Computed values

## Pb2ZrTiO6 in R3m, point defect Hf_Zr, best-case growth conditions for incorporation, μ_Hf = -9.21 eV and μ_Zr = -9.04 eV with the elemental standard states as zero
r2SCAN with HSE06 band edges results
remark: not checked against measurements
formation energy (charge +3, Fermi level at VBM): -0.15 eV
formation energy (charge +2, Fermi level at VBM): -0.16 eV
formation energy (charge 0, Fermi level at VBM): -0.05 eV
formation energy for E_F in the middle of the band gap: -0.05 eV

## AlAs, point defect Be_Al, best-case growth conditions for incorporation, μ_Be = -0.1 eV and μ_Al = -0.95 eV with the elemental standard states as zero
r2SCAN with HSE06 band edges results
remark: not checked against measurements
formation energy (charge -1, Fermi level at VBM): 1.16 eV
formation energy for E_F in the middle of the band gap: 0.12 eV

## Si2ON2 in Cmc2_1, point defect Pb_Si, best-case growth conditions for incorporation, μ_Pb = 0 eV and μ_Si = -1.69 eV with the elemental standard states as zero
r2SCAN with HSE06 band edges results
remark: not converged with the cell's size; an unsure finite-size correction; not checked against measurements
formation energy (charge -3, Fermi level at VBM): 19.74 eV
formation energy (charge -4, Fermi level at VBM): 26.05 eV

## rhombohedral BaTiO3, point defect Al_Ti, best-case growth conditions for incorporation, μ_Al = -7.01 eV and μ_Ti = -8.9 eV with the elemental standard states as zero
r2SCAN with HSE06 band edges results
remark: not checked against measurements
formation energy (charge +1, Fermi level at VBM): 1.11 eV
formation energy (charge -1, Fermi level at VBM): 2.53 eV
formation energy for E_F in the middle of the band gap: 0.55 eV

## C in Fd-3m, point defect Fe_C, best-case growth conditions for incorporation, μ_Fe = 0 eV and μ_C = 0.12 eV with the elemental standard states as zero
r2SCAN with HSE06 band edges results
remark: not converged with the cell's size; not checked against measurements
formation energy (charge +1, Fermi level at VBM): 5.94 eV
formation energy (charge 0, Fermi level at VBM): 6.43 eV
formation energy (charge -1, Fermi level at VBM): 10.64 eV
formation energy (charge -2, Fermi level at VBM): 16.36 eV
formation energy for E_F in the middle of the band gap: 6.43 eV

## ZrO2 in P42/nmc, interstitial Si, in the growth that favours it most, with chemical potentials relative to the elements of -0.1 eV for Si
r2SCAN with HSE06 band edges results
remark: a lower state may be missing; the guest may have taken a host atom's site; not checked against measurements
formation energy (charge 0, Fermi level at VBM): 6.26 eV

## alpha-Ga2O3 in R-3c, Y on Ga's site, in the growth that favours it most, with chemical potentials relative to the elements of -5.18 eV for Y and -0.17 eV for Ga
r2SCAN with HSE06 band edges results
remark: not checked against measurements
formation energy (charge +2, Fermi level at VBM): 1.29 eV
formation energy (charge 0, Fermi level at VBM): 1.90 eV
formation energy for E_F in the middle of the band gap: 1.90 eV

## AlN, point defect La_Al, best-case growth conditions for incorporation, μ_La = -2.05 eV and μ_Al = -2.23 eV with the elemental standard states as zero
r2SCAN with HSE06 band edges + a polaron self-interaction correction results
remark: not converged with the cell's size; not checked against measurements
formation energy (charge +1, Fermi level at VBM): 2.25 eV

## GaN, point defect Ta_i, chemical potentials referenced to the elemental phases
HSE06 results
remark: a lower state may be missing; an unsure finite-size correction; a hybrid suits this metal reservoir poorly; not checked against measurements
formation energy (charge +5, Fermi level at VBM): -0.28 eV

## tungstenite (WS2) in P6_3/mmc, point defect C_i, growth conditions chosen to minimise the dopant's formation energy, C chemical potential 0 eV referenced to the element
r2SCAN+rVV10 with HSE06 band edges results
remark: a lower state may be missing; not checked against measurements
formation energy (charge 0, Fermi level at VBM): 3.77 eV
formation energy (charge -1, Fermi level at VBM): 4.41 eV
formation energy (charge -2, Fermi level at VBM): 5.59 eV
formation energy for E_F in the middle of the band gap: 3.62 eV

## GeSi3 in P-4m2, point defect Ag_i, ordered phase of the alloy, optimal growth conditions for incorporation, Ag chemical potential 0 eV relative to its elemental reference
r2SCAN with HSE06 band edges + a hydrogenic model with r2SCAN's band mass results
remark: a lower state may be missing; not checked against measurements
formation energy (charge 0, Fermi level at VBM): 2.75 eV

## alpha-Al2O3, point defect Li_i, growth conditions chosen to minimise the dopant's formation energy, Li chemical potential -1.19 eV referenced to the element
r2SCAN with HSE06 band edges + a hydrogenic model with r2SCAN's band mass results
remark: a lower state may be missing; not checked against measurements
formation energy (charge 0, Fermi level at VBM): 5.24 eV

## 2H-WSe2 in P63/mmc, Br on Se's site, with the pure elements as reservoirs
HSE06 results
remark: not converged with the cell's size; not checked against measurements
formation energy (charge 0, Fermi level at VBM): 2.01 eV

## beta-SiC, point defect Ga_C, chemical potentials referenced to the elemental phases
HSE06 results
remark: not checked against measurements
formation energy (charge -1, Fermi level at VBM): 8.30 eV

## ferroelectric LiTaO3, point defect As_Li, best-case growth conditions for incorporation, μ_As = 0 eV and μ_Li = -2.81 eV with the elemental standard states as zero
r2SCAN with HSE06 band edges results
remark: not checked against measurements
formation energy (charge +4, Fermi level at VBM): -10.66 eV
formation energy (charge +3, Fermi level at VBM): -7.15 eV
formation energy (charge +2, Fermi level at VBM): -4.82 eV
formation energy for E_F in the middle of the band gap: 0.21 eV

## bixbyite In2O3 in Ia-3, vanadium-on-indium substitution, 24d Wyckoff site, 6 O neighbors at an average of 2.19 Å, most favourable growth conditions, Δμ_V = -2.06 eV and Δμ_In = -0.02 eV relative to the elemental phases
r2SCAN with HSE06 band edges + a polaron self-interaction correction results
remark: not checked against measurements
formation energy (charge +1, Fermi level at VBM): -2.59 eV